First-principles data

1. Ta2WN3 (space group Cm): GGA-PBEsol lowest ω_opt(Γ) (< 0 if imaginary) 158.1 1/cm, electron-phonon coupling strength λ 0.589, electronic mean free path at T = 300 K 4.801 nm
2. Au1 Br2 Cl2 K2 (space group Cmmm), -0.5% biaxial strain in the (001) plane: HSE lowest ω_opt(Γ) (< 0 if imaginary) 43.17 1/cm
3. Li1 S1 Sc1 Se1 (space group P3m1): PET-OMat-S (machine-learned potential) lowest ω_opt(Γ) (< 0 if imaginary) 120.5 1/cm
4. Sc4La3GaO12 (space group P-1): r²SCAN lowest ω_opt(Γ) (< 0 if imaginary) -79.33 1/cm, mean clamped-ion dielectric constant 4.301, zero-frequency electronic refractive index (directional average) 2.074
5. Co1 Fe2 Mn1 (space group I4/mmm): MACE-MPA-0 (machine-learned potential) lowest ω_opt(Γ) (< 0 if imaginary) 124.1 1/cm
6. Fe3 Mn2 (space group Fmmm), at 12 GPa: GGA-PBEsol lowest ω_opt(Γ) (< 0 if imaginary) -131.7 1/cm
7. Cd5STe4 (space group I-4), +3.38% shear strain between [001] and [110]: HSE lowest ω_opt(Γ) (< 0 if imaginary) 43.54 1/cm
8. TiRu2Ge (space group P4/mmm): r²SCAN lowest ω_opt(Γ) (< 0 if imaginary) 153.2 1/cm, direction-averaged CLTE at 300 K 7.527 ppm/°C, Grüneisen constant γ at 300 K 2.004